First-principles data

At the r²SCAN on r²SCAN+rVV10 geometries level, one Ar atom in amorphous SiO2 (at one cell's lowest site, centred 3.28 Å from the nearest atom of the undisturbed glass, closest contact Ar to O 3.30 Å) (remark: not checked against measurements; a learned potential made the glass) shows a solution energy (from the free gas, negative if bound) of -0.09 eV.

At the r²SCAN on rescaled RPBE geometries level, the bound vacancy–chlorine pair in Ni (Fm-3m) (ferromagnetic, Cl with 12 Ni neighbors, vacancy formation included, Cl referenced to gas-phase Cl₂) (remark: not checked against measurements; this functional tends to overestimate metals' moments) shows a solution energy (without zero-point energy) of 2.39 eV and a solution energy (with zero-point energy from RPBE) of 2.40 eV.

According to r²SCAN+rVV10 on r²SCAN geometries, an added Rh atom in a-HfO₂ (defect charge -1, E_F at mid-gap, mean over cells (lowest-energy site in each)) (remark: not checked against measurements; a learned potential made the glass; the glass settled further in some cells) has a solution energy (against bulk Rh) of 2.92 eV and a solution energy (against a free Rh atom) of -2.86 eV.

According to RPBE on r²SCAN geometries, a Mg substitutional on Al in Al₂Cu (I4/mcm) (element-rich limits at μ_i = μ_i(pure element) or where a vacancy formation energy reaches zero, other compounds neglected) (remark: not checked against measurements) has a solution energy (Cu-rich, Mg from bulk Mg) of -0.07 eV and a solution energy (Al-rich, Mg from bulk Mg) of 0.16 eV.

According to HSE06 on r²SCAN geometries, one additional Cu atom in an amorphous SiO₂ network carrying one OH group per six Si atoms (defect charge -1, E_F at mid-gap, mean over cells (lowest-energy site in each)) (remark: not checked against measurements; the glass is a bond-switching model) has a solution energy (against a free Cu atom) of 0.44 eV.

According to RPBE on r²SCAN geometries, interstitial Mo in AlTiN₂ (I4₁/amd) (atomically ordered alloy) (remark: not checked against measurements; it pushes an atom of Al off its site) has a solution energy (against bulk Mo) of 9.06 eV.

According to r2SCAN, an added Sb atom in a-Al₂O₃ (defect charge -1, E_F at mid-gap, mean over cells (lowest-energy site in each)) (remark: not checked against measurements; a learned potential made the glass) has a solution energy (against bulk Sb) of 4.06 eV and a solution energy (against a free Sb atom) of 1.52 eV.

According to PBEsol on r²SCAN geometries, an extra Rh atom in fluorosilicate glass (SiOF) with 7% F (charge +1, Fermi level at mid-gap, mean over cells' lowest sites) (remark: not checked against measurements; the glass is a bond-switching model) has a solution energy (against bulk Rh) of 4.86 eV and a solution energy (against a free Rh atom) of -1.81 eV.

At the RPBE on r²SCAN geometries level, a Co substitutional on Ta in Ta₂C (P-3m1) (remark: not checked against measurements) shows a solution energy (against bulk Co and bulk Ta) of 2.51 eV.

At the r²SCAN+rVV10 on rescaled r²SCAN geometries level, the V_Rh–N complex in RhSi (Pnma) (N neighboring 3 Si and 1 Rh, vacancy creation included, reference states: N₂(g) for added N, elemental rhodium for removed Rh) (remark: not checked against measurements) shows a solution energy (without zero-point energy) of 2.77 eV and a solution energy (with zero-point energy from r2SCAN) of 2.80 eV.

According to r2SCAN, Cu on Ti's site in Ti5Si3 (P63/mcm) (the lowest of the inequivalent sites, rich limits set by the pure elements or spontaneous vacancies, ignoring other compounds) (remark: not checked against measurements) has a solution energy (Ti-rich, Cu from bulk Cu) of 1.75 eV and a solution energy (Si-rich, Cu from bulk Cu) of 0.45 eV.

According to r²SCAN+rVV10, one CO2 molecule in hydrogenated amorphous SiCN with 39 atomic percent hydrogen (simulated as Si₃₆N₂₂C₂₈H₅₄) (min.-energy site, 1 cell, d(center–nearest atom) = 1.87 Å in pristine glass, min. contact d(O···H) = 2.57 Å) (remark: not checked against measurements; the glass is a bond-switching model; for the intact gas, which may also react with the glass) has a solution energy (from the free gas, negative if bound) of -0.37 eV and a zero-point correction to the solution energy of 0.02 eV.

According to RPBE on r²SCAN geometries, interstitial Mo in Ti2AlN (P63/mmc) (remark: not checked against measurements; it pushes an atom of Al off its site) has a solution energy (against bulk Mo) of 3.21 eV.

According to DD-PBE0 on r²SCAN geometries, low-density amorphous SiO₂ with a single Al interstitial (defect charge 0, energetically preferred site of each cell, arithmetic mean over cells) (remark: not checked against measurements; the glass is a bond-switching model) has a solution energy (against a free Al atom) of -1.46 eV.

At the RPBE on r²SCAN geometries level, Ir on Al's site in Al3Sc (Pm-3m) (rich limits set by the pure elements or spontaneous vacancies, ignoring other compounds) (remark: not checked against measurements) shows a solution energy (Al-rich, Ir from bulk Ir) of -1.26 eV and a solution energy (Sc-rich, Ir from bulk Ir) of -1.84 eV.

According to PBEsol on r²SCAN geometries, an added Ru atom in a-Ni₅₀Ta₅₀ (relaxed from the largest voids, site-averaged) (remark: not checked against measurements; a learned potential made the glass) has a solution energy (against bulk Ru) of 0.28 eV and a solution energy at the easiest hop's saddle (against bulk Ru) of 1.66 eV.

According to DD-PBE0 on r²SCAN geometries, an added Sb atom in a-Si₃N₄ (defect charge +1, E_F at mid-gap, mean over cells (lowest-energy site in each)) (remark: not checked against measurements; a learned potential made the glass; the guest binds to a flaw of the glass in some cells) has a solution energy (against a free Sb atom) of 0.80 eV.

According to RPBE on rescaled r²SCAN geometries, the bound vacancy–fluorine pair in Al (Fm-3m) (F coordinated by 3 Al, vacancy formation energy included, F from HF releasing H₂) (remark: not checked against measurements) has a solution energy (without zero-point energy) of 0.57 eV and a solution energy (with zero-point energy from r2SCAN) of 0.51 eV.

At the r²SCAN+rVV10 on r²SCAN geometries level, an extra Ge atom in hydrogenated amorphous silicon carbonitride (SiCN:H) with 39% H (charge 0, mean over cells' lowest sites) (remark: not checked against measurements; the glass is a bond-switching model) shows a solution energy (against bulk Ge) of 1.10 eV and a solution energy (against a free Ge atom) of -2.96 eV.

At the PBE0-D3(BJ) on r²SCAN+rVV10 geometries level, one Kr atom in amorphous Si2N2O (at one cell's lowest site, centred 2.63 Å from the nearest atom of the undisturbed glass, closest contact Kr to O 2.82 Å) (remark: not checked against measurements; a learned potential made the glass) shows a solution energy (from the free gas, negative if bound) of 0.35 eV.

At the r²SCAN on r²SCAN+rVV10 geometries level, one H2O molecule in C₉₆H₅₄ model of a-C:H at 36 at% H (most stable site in a single supercell, center 2.59 Å from the nearest unperturbed host atom, shortest guest–host distance d(H–H) = 2.25 Å) (remark: not checked against measurements; the glass is a bond-switching model; for the intact gas, which may also react with the glass) shows a solution energy (from the free gas, negative if bound) of -0.34 eV.

At the PBEsol on rescaled r²SCAN geometries level, the bound vacancy–hydrogen pair in Pd (Fm-3m) (H neighboring 3 Pd, incl. vacancy formation, μ_H from H₂(g)) (remark: not checked against measurements; run without spin, though r2SCAN would give the crystal moments) shows a solution energy (without zero-point energy) of 0.95 eV and a solution energy (with zero-point energy from r2SCAN) of 0.99 eV.

At the r²SCAN+rVV10 on r²SCAN geometries level, an added Rb atom in a-InGaZnO₄ (defect charge +1, E_F at mid-gap, mean over cells (lowest-energy site in each)) (remark: not checked against measurements; a learned potential made the glass) shows a solution energy (against bulk Rb) of -2.57 eV and a solution energy (against a free Rb atom) of -3.39 eV.

At the RPBE on r²SCAN geometries level, Cu on Si's site in NiSi (Pnma) (rich limits set by the pure elements or spontaneous vacancies, ignoring other compounds) (remark: not checked against measurements) shows a solution energy (Ni-rich, Cu from bulk Cu) of 0.00 eV and a solution energy (Si-rich, Cu from bulk Cu) of 0.92 eV.